Simulation summary

Compound & System & Theory & Remark & IS energy referenced to the separated reactants, neutral site and gas-phase NH3 [eV] & Transition-state energy relative to the isolated neutral site and gas-phase NH3 [eV] & Final-state energy on the reaction path, measured from the unreacted neutral site and isolated NH3 [eV] \\
\hline
normal Si-O bond near the amorphous SiO2/amorphous InGaZnO4 interface (model 2) & 2.1 Å into the amorphous SiO2 from interface 1, total charge 0, reaction: Si-O + NH3 → Si-NH2 + H-O & r2SCAN meta-GGA & one path at one site in one model; may include a change elsewhere in the stack; not checked against measurements & -0.09 & 1.82 & 0.56 \\
a regular Hf-O bond near the interface of monoclinic HfO2(001) on amorphous SiO2 & 0.3 Å into the monoclinic HfO2 from interface 1, total charge 0, reaction: Hf-O + NH3 → Hf-NH2 + H-O & RPBE & one path at one site in one model; not checked against measurements & -0.05 & 2.01 & 1.29 \\
regular Si-Si bond near the SiO2/Si(001) interface & 0.2 Å into the amorphous SiO2 from interface 2, total charge 0, reaction: Si-Si + NH3 → Si-NH2 + H-Si & RPBE & one path at one site in one model; the bonds that change differ from those named; not checked against measurements & 0.51 & 3.44 & 2.75 \\